Formula & System & Functional & Remark & Trap energy E_T − E_v in In₀.₅Ga₀.₅As band-edge reference, vertical transition -1 → -2 [eV] & E(q = -2, geometry of q = -1) − E(q = -2, relaxed geometry) [eV] & Trap energy E_T − E_v in In₀.₅Ga₀.₅As band-edge reference, vertical transition -2 → -1 [eV] & E(q = -1, geometry of q = -2) − E(q = -1, relaxed geometry) [eV] & Mass-weighted distortion ΔQ (-1/-2) [amu^½ Å] \\
\hline
near-interface O vacancy at Al₂O₃ on cation-terminated In₀.₅Ga₀.₅As(001) & 0.8 Å into the amorphous Al2O3 from interface 2, the lower cation-terminated (001) face of In0.5Ga0.5As against Al2O3, at a site bonded to 1 Al + 1 Ga + 1 In & HSE & one site in one model; one charge is only metastable; includes a wider rearrangement of the stack; this method missed its lab check & 1.34 & 0.36 & 0.59 & 0.39 & 3.9 \\